BeGeAs2(11-20) (R3m, No. 160), thickness t = 3.9 Å; RPBE; ionization potential: 5.3 eV
Mg2ZnO3, (10-10) film, about 10 Å thick ({211} on the underlying cubic axes), with Cu for the outermost Mg; PBEsol; work function: 5.9 eV
monoclinic KO3Cl(010), thickness t = 8.4 Å; r2SCAN; mean distance to the nearest neighbour: 1.729 Å; distance between the film's outermost nuclei: 7.811 Å; shortest distance between two atoms: 1.474 Å
GeSi2N4 (Pm, No. 6), Va_N^{×} defect (site 3 of 8), 28-atom supercell; PBE+D3(BJ); theoretical widest gap near the Fermi level: 1.023 eV; theoretical gap between filled and empty levels: 0.000 eV
InGa3Al2N6 (P-4m2, No. 115); LDA (remark: doubtful: it includes the strain energy of another functional's geometry); formation energy: -1.0 eV/atom
Cd8Se3STe4 (P3m1, No. 156); PBE (remark: doubtful: the gap is so narrow that the bands may be inverted); electron effective mass: 0.05 m_e
Ni4As3Se5 (R3, No. 146), As_Se^{×} defect (site 3 of 3), 24-atom supercell; PBEsol; density of states within about 0.4 eV of the Fermi level: 0.504 states/eV per atom
TaWMo (P3m1), (11-20) surface, 6.8 Å film; PBEsol; density of states within about 0.2 eV of the Fermi level: 0.994 states/eV per atom
antifluorite Li2Se, As_Se defect, sublattice concentration 1/16; PW91 (remark: doubtful: it includes the strain energy of another functional's geometry); substitution energy: 3.1 eV
Li4Zn4As3P (P-43m, No. 215); SCAN; theoretical band gap: 1.3 eV
Ga4SSe3 (Cm, No. 8); PBE0@PBE; theoretical band gap: 2.6 eV
Ni2B (I4/mcm); r2SCAN; density of states within about 0.4 eV of the Fermi level: 0.601 states/eV per atom
Hf4N3 (I4/mmm, No. 139), Bi_Hf defect (5-fold site), Bi doping level: 25%; PBEsol; density of states within about 0.4 eV of the Fermi level: 0.543 states/eV per atom
Co, (0001) slab, roughly 14 Å in thickness, outermost Co sites occupied by Pd; PBE; work function: 5.0 eV
TiSiC2 (P3m1, No. 156), vanadium dopant on a silicon site (site 2 of 2), ε_biaxial = +2%, strain plane (0001) in the ordered-cell basis, V doping level 25%; PBEsol (remark: doubtful: the moment doesn't fit the electron count, so bands are partly filled on this k-mesh); net spin moment of the cell: 0.737 μB; largest spin moment on one atom: 0.419 μB
BAlNP(11-20) (R3m, No. 160), thickness t = 7.9 Å; PBEsol; surface energy: 1.6 J/m2